wurtzite GaN (P63mc), Ru on Ga's site, charge +2, spin 1/2, about Cs symmetry, nucleus: Ga with 4 N at 1.92 to 2.02 Å, 3.24 Å from the atom with the most spin, mean of 2 alike by PBEsol on HSE06 geometries -> nuclear quadrupole coupling constant (NQCC) of gallium-69 26.3 MHz, Voronoi atomic spin population ρ 0.004 electrons